First-principles data

With SevenNet-l3i5 (machine-learned potential), we obtain for tetragonal Pb3ZrO5 in No. 140 (at 1.5 GPa) a volume of 16.7 Å³ per atom.